compound & symmetry & method & result \\
\hline
PtSnO$_{3}$ & R$\bar{3}$ & r2SCAN+rVV10 & calculated density 7.74 g cm⁻³; formation energy with respect to competing phases 447 meV atom⁻¹; crystal binding energy relative to isolated atoms 4.56 eV/atom \\
Sr$_{2}$NiTaO$_{6}$ & I4/m & r2SCAN+U & calculated density 7.03 g cm⁻³; formation energy with respect to competing phases 31 meV atom⁻¹; DOS at the Fermi level 0.09 per eV per atom \\
MgV$_{2}$SiO$_{8}$ & I$\bar{4}$2d & r2SCAN+U & calculated density 1.82 g cm⁻³; formation energy with respect to competing phases 61 meV atom⁻¹ \\
B2 VRu & - & DFT (PBEsol) & calculated density 9.63 g cm⁻³; formation energy with respect to competing phases 47 meV atom⁻¹; DOS at the Fermi level 1.51 per eV per atom \\